Computed values

compound & symmetry & system & theory & N(E) within ~0.2 eV of E$_F$ [states/eV per atom] \\
\hline
AlGeSi6 & R3 & on the lattice of SnGeSi6 & OFR2 & 0.264 \\